DFT results

We ran WC on SnPb3Se2S2 [#25] (superlattice with 1/1 periodicity) (remark: doubtful) and found that its ΔEf is -0.6 eV/atom.
When FeNiZn4Ag2 intermetallic [#123] is calculated with PET-OMat-S (machine-learned potential), the cell volume per atom is 14 Å³/atom.
We ran vdW-DF on Ta2RhCu5 [Amm2] and found that its DOS within ~0.4 eV of EF is 0.730 states/eV per atom.
When ordered Mg0.5Zn0.5SnSb2 [#17] (superlattice with 2/2 periodicity) is calculated with GW (G₀W₀@r2SCAN), the calculated band-gap energy is 0.7 eV.
We ran N12 on antiperovskite Y3AlC (remark: doubtful: it includes the strain energy of another functional's geometry) and found that its ΔEf is -0.4 eV/atom.
When barium lead titanium sulfide (BaPbTi2S6) [#123] (superlattice with 1/1 periodicity) is calculated with TM, the DOS within ~0.4 eV of EF is 0.255 states/eV per atom.
We ran DFT (r2SCAN) on YLuGe2 [Pbcm] (2 + 2 superlattice) and found that its DOS within ~0.4 eV of EF is 0.444 states/eV per atom.
We ran hybrid DFT (HSE06) on TaWAs2 [P21/c] (2 + 2 superlattice) and found that its calculated band-gap energy is 0.0 eV.
We ran HISS on Nb3TaTiMo2 intermetallic [#160] (superlattice with 1/1 periodicity) and found that its calculated band-gap energy is 0.0 eV.
We ran PET-OMat-S (machine-learned potential) on HfInN2 [P4/mmm] (1 + 1 superlattice) and found that its GH is 61.27 GPa, its Young's modulus (Voigt–Reuss–Hill average) is 165.6 GPa, its isotropic Poisson ratio (VRH) is 0.351, its longitudinal acoustic velocity (polycrystalline average) is 5.029 km s⁻¹, its vt (polycrystal) is 2.407 km s⁻¹ and its θD from elastic constants is 346.2 K.
When ZrCu2Ag3 intermetallic [#44] is calculated with MS-PBEl, the calculated band-gap energy is 0.0 eV.
We ran DFT (LDA) on rutile VO2 [P42/mnm] and found that its DOS within ~0.4 eV of EF is 0.672 states/eV per atom, its spin polarisation in the vicinity of the Fermi level is 45.52 % and its maximum atom-resolved spin moment is 0.692 μ_B.
When a free-standing 2D crystal of LaFI2 (double layer, interlayer rotation 180°, I at the La top site) is calculated with r2SCAN+D3(BJ), the ionization potential is 6.8 eV.
We ran DFT (PBEsol) on Ag5Pd5Sn2 intermetallic [#47] (superlattice with 1/1 periodicity) and found that its optical constant k at λ = 193 nm is 1.620.
When ordered Cs0.5Rb1.5PtSb2 [#38] is calculated with DFT (r2SCAN), the electron effective mass is 0.30 m0.
When a sheet of TaNbCSe2 is calculated with DFT (LDA), the calculated band-gap energy is 0.0 eV.
We ran DFT (PBEsol) on FeCoPt2Ni2 intermetallic [#187] (superlattice with 2/2 periodicity) and found that its crystallographic density Dx is 13.98 g/cc, its mean nearest-neighbour distance is 2.425 angstrom, its lattice parameter a is 4.059 angstrom, its unit-cell edge length c is 10.36 angstrom, its mean bond length at the Co site for 11-fold coordination is 2.566 angstrom and its mean bond length at the Fe site for 11-fold coordination is 2.576 angstrom.
We ran r2SCAN+D3(BJ) on zirconium tantalum molybdenum sulfide (ZrTa2MoS8) [#8] and found that its DOS within ~0.4 eV of EF is 0.479 states/eV per atom.
When MoPtPd intermetallic [#44] is calculated with MS-B86bl, the DOS within ~0.4 eV of EF is 0.610 states/eV per atom.
We ran DFT (r2SCAN) on TaMoRhCu5 [Amm2] (1 + 1 superlattice) and found that its mean bond length at the Ta site for 12-fold coordination is 2.674 angstrom.
We ran DFT (PBEsol) on Ba2Sr3Pd intermetallic [#71] and found that its cell volume per atom is 47 Å³/atom.
We ran DFT (PBEsol) on IrSnSe [P21/c] and found that its cell volume per atom is 20 Å³/atom.
We ran PBEsol+DMFT on Ru3Ir [P63/mmc] and found that its highest long-lived on-site d-electron moment in the paramagnetic (PM) phase is 0.083 μ_B, its largest instantaneous d-shell magnetic moment is 1.580 μ_B and its m*/m_band is 1.147.
We ran TPSS on Ni3Pd3Sn2 [Pmm2] (1 + 1 superlattice) and found that its DOS within ~0.4 eV of EF is 0.720 states/eV per atom.
We ran DFT (r2SCAN) on PdRhAl4 intermetallic [#129] (superlattice with 2/2 periodicity) and found that its ΔEf is -0.7 eV/atom.
We ran PBEsol+SOC on Zr4CoRh intermetallic [#123] (superlattice with 1/1 periodicity) and found that its magnetization M is 0.1 μ_B/atom.
We ran DFT (r2SCAN) on scandium cobalt boride (ScCoB2) [#38] (remark: doubtful: it relaxed to a cell whose proportions differ from the given one's by over 8%) and found that its DOS within ~0.4 eV of EF is 0.487 states/eV per atom, its GH is 69.25 GPa, its Young's modulus (Voigt–Reuss–Hill average) is 180.2 GPa, its highest Γ-point phonon frequency of the simulation cell is 992.9 cm⁻¹, its isotropic Poisson ratio (VRH) is 0.301 and its longitudinal acoustic velocity (polycrystalline average) is 7.409 km s⁻¹.
When AgCuC4N6 [#12] (superlattice with 1/1 periodicity) is calculated with HSE06+D3, the crystallographic density Dx is 2.805 g/cc, the mean nearest-neighbour distance is 1.309 angstrom, the lattice parameter a is 6.286 angstrom, the unit cell dimension b is 3.594 angstrom, the unit-cell edge length c is 15.91 angstrom and the conventional-cell β is 91.70 °.
When ordered Ni2Ge0.5Si0.5 [#123] is calculated with WC, the DOS within ~0.4 eV of EF is 0.472 states/eV per atom.
We ran DFT (PBEsol) on MnFePt2Ni4 [P-4m2] (1 + 1 superlattice) and found that its cell volume per atom is 12 Å³/atom.
When PdCu4Au2 [P-4m2] is calculated with DFT (r2SCAN), the cell volume per atom is 15 Å³/atom.
We ran MACE-MPA-0+D3(BJ) (machine-learned potential) on ordered In0.5Ga0.5As [#156] (superlattice with 3/3 periodicity) and found that its θD from elastic constants is 242.2 K.